hybrid DFT (HSE06) run on beta-Si3N4 (P63/m, #176), antisite silicon on the nitrogen sublattice (Si_N), at the N site with 3 Si neighbors (average distance 1.73 Å), spin moment 1 μB in the 0 charge state and 0 μB in the -1 charge state, with the -1 charge state in a metastable structure (remark: one charge is never the lowest (negative U)) finished: acceptor ionization energy (0/-) = 4.15 eV, (0/-) defect level below the bottom of the conduction band = 1.62 eV